| Formula | Symmetry | Method | Density-of-states mass of the electrons [mₑ] | Density-of-states mass of the holes [mₑ] | Mean hole mass [mₑ] | Electrons' least distance to the next band, among the states near their edge [eV] | Electron mass in the lightest direction [mₑ] | Distance from the electrons' edge to the other spin's [eV] |
|---|---|---|---|---|---|---|---|---|
| Ca4Bi6O13 | Amm2, orthorhombic | a calculation of effective masses (r2SCAN on HSE06's structure, without spin-orbit coupling) | 1.42 | 1.56 | 1.50 | 0.46 | 0.14 | 0.00 |